First-principles data

Formula, Symmetry, System, Theory, Remark, Result
Mg2InSbO6, "R3, rhombohedral", electrons, HSE06 with spin–orbit coupling, -, Seebeck coefficient at 300 K (doping 1e+18 per cm³) -351 μV/K; Seebeck coefficient at 300 K (doping 1e+19 per cm³) -166 μV/K; Seebeck coefficient at 300 K (doping 1e+20 per cm³) -47 μV/K
ordered Sr0.5Ca0.5As, "P-62m, hexagonal", electrons, r2SCAN with spin–orbit coupling, "The undoped crystal's own electrons and holes change the coefficient by 10 μV/K or more up to 10¹⁸ per cm³ at 300 K, up to 10¹⁹ at 600 K and up to 10²⁰ at 900 K, and the second set's often at heavier doping and lower temperature too. Those values hang on the gap, and on giving electrons and holes the same relaxation time. r2SCAN usually makes a gap too narrow. HSE06 gives these bands a gap of 0.57 eV", Seebeck coefficient at 300 K (doping 1e+18 per cm³) -589 μV/K; Seebeck coefficient at 300 K (doping 1e+19 per cm³) -408 μV/K; Seebeck coefficient at 300 K (doping 1e+20 per cm³) -210 μV/K; Seebeck coefficient at 300 K (doping 1e+21 per cm³) -32 μV/K
RbMnO4, "Pnma, orthorhombic", electrons, r2SCAN with spin–orbit coupling, "The electrons are so heavy that they may hop rather than move in bands, which the calculation assumes", Seebeck coefficient at 300 K (doping 1e+18 per cm³) -726 μV/K; Seebeck coefficient at 300 K (doping 1e+19 per cm³) -528 μV/K; Seebeck coefficient at 300 K (doping 1e+20 per cm³) -335 μV/K; Seebeck coefficient at 300 K (doping 1e+21 per cm³) -166 μV/K
PbSO4, "Pnma, orthorhombic", electrons, HSE06 with spin–orbit coupling, -, Seebeck coefficient at 300 K (doping 1e+18 per cm³) -666 μV/K; Seebeck coefficient at 300 K (doping 1e+19 per cm³) -468 μV/K; Seebeck coefficient at 300 K (doping 1e+20 per cm³) -277 μV/K; Seebeck coefficient at 300 K (doping 1e+21 per cm³) -110 μV/K